Relaxed structures from a DFT study of the reaction Cu(P(CH3)3)(acac)* + H* → Cu(P(CH3)3)* + Hacac* on Al-terminated θ-CuAl2(001) precovered with 16.4 H per nm²

They can include metastable forms and reference structures, such as a clean host or a free molecule. Learned potentials proposed many of the starting structures, and made any amorphous part.

A slab (Al80Cu30H30), relaxed in rev-vdW-DF2 with the first 60 atoms held:
140
Lattice="13.5152 0 0 0 13.5152 0 0 0 25" pbc="T T F"
Al 2.275 0.068 6
Al 5.474 0.428 6
Al 13.447 2.275 6
Al 3.131 2.635 6
Al 7.681 2.771 6
Al 10.88 3.131 6
Al 5.338 4.978 6
Al 8.537 5.338 6
Al 13.087 5.474 6
Al 2.771 5.834 6
Al 10.744 7.681 6
Al 0.428 8.041 6
Al 4.978 8.177 6
Al 8.177 8.537 6
Al 2.635 10.384 6
Al 5.834 10.744 6
Al 10.384 10.88 6
Al 0.068 11.24 6
Al 8.041 13.087 6
Al 11.24 13.447 6
Cu 0 0 7.218
Cu 9.461 1.352 7.218
Cu 5.406 2.703 7.218
Cu 1.352 4.055 7.218
Cu 10.812 5.406 7.218
Cu 6.758 6.758 7.218
Cu 2.703 8.109 7.218
Cu 12.164 9.461 7.218
Cu 8.109 10.812 7.218
Cu 4.055 12.164 7.218
Al 3.987 0.924 8.435
Al 7.186 1.284 8.435
Al 11.736 1.419 8.435
Al 1.419 1.779 8.435
Al 9.393 3.627 8.435
Al 12.591 3.987 8.435
Al 3.627 4.122 8.435
Al 6.826 4.482 8.435
Al 1.284 6.33 8.435
Al 4.482 6.69 8.435
Al 9.033 6.826 8.435
Al 12.232 7.186 8.435
Al 6.69 9.033 8.435
Al 9.889 9.393 8.435
Al 0.924 9.529 8.435
Al 4.122 9.889 8.435
Al 12.096 11.736 8.435
Al 1.779 12.096 8.435
Al 6.33 12.232 8.435
Al 9.529 12.591 8.435
Cu 0 0 9.653
Cu 9.461 1.352 9.653
Cu 5.406 2.703 9.653
Cu 1.352 4.055 9.653
Cu 10.812 5.406 9.653
Cu 6.758 6.758 9.653
Cu 2.703 8.109 9.653
Cu 12.164 9.461 9.653
Cu 8.109 10.812 9.653
Cu 4.055 12.164 9.653
Al 10.972 3.062 10.712
Al 13.08 5.561 10.713
Al 10.677 7.674 10.728
Al 8.213 8.508 10.71
Al 2.338 0.146 10.791
Al 0.011 2.246 10.798
Al 7.645 2.704 10.846
Al 4.995 8.229 10.817
Al 2.685 10.37 10.836
Al 5.841 10.775 10.848
Al 10.377 10.869 10.827
Al 0.102 11.246 10.798
Al 7.971 13.102 10.811
Al 5.451 0.474 10.869
Al 3.135 2.711 10.914
Al 5.298 4.987 10.86
Al 8.493 5.315 10.877
Al 2.762 5.879 10.891
Al 0.443 8.046 10.868
Al 11.248 13.374 10.87
Cu 9.45 1.293 12.084
Cu 5.34 2.771 12.13
Cu 1.337 4.093 12.117
Cu 10.749 5.38 12.093
Cu 6.765 6.677 12.121
Cu 2.752 8.189 12.123
Cu 12.134 9.45 12.116
Cu 8.074 10.803 12.086
Cu 4.16 12.243 12.116
Cu 0.041 13.475 12.186
H 1.793 5.584 12.609
H 0.485 1.45 12.68
Al 9.286 3.6 12.841
Al 12.475 3.894 12.857
Al 12.192 7.113 12.909
Al 6.753 8.954 12.944
Al 9.768 9.133 12.966
Al 1.919 12.068 13.05
H 6.611 2.649 13.076
Al 4.546 6.678 13.103
Al 0.849 9.484 13.144
Al 9.501 12.456 13.063
Al 11.56 1.257 13.201
H 12.639 10.448 13.315
H 3.637 11.358 13.329
Al 4.385 0.882 13.411
Al 8.966 6.684 13.432
Al 6.347 12.017 13.414
H 2.733 1.538 13.479
H 0.626 3.73 13.516
Al 3.482 3.744 13.496
Al 6.622 4.55 13.455
H 6.686 0.214 13.573
H 3.796 5.402 13.843
Al 1.472 6.995 13.891
H 12.086 2.688 14.016
H 8.192 3.988 14.042
H 13.324 6.488 14.008
H 5.59 9.575 14.019
H 10.764 11.78 13.978
Al 12.388 12.284 14.022
Al 8.091 1.008 14.079
Al 3.938 9.082 14.072
H 1.371 10.818 14.054
Al 1.385 0.924 14.219
H 11.579 0.375 14.635
H 4.626 7.545 14.602
H 0.737 8.545 14.556
H 2.103 12.947 14.591
H 8.78 12.982 14.566
H 5.93 4.655 14.898
H 8.787 6.146 14.938
H 4.65 0.684 14.975
H 3.163 3.323 15.005
H 6.166 11.63 14.954
H 2.101 6.412 15.229
H 7.951 1.829 15.43
H 3.273 9.744 15.357
H 13.011 11.919 15.447
H 0.64 1.573 15.45
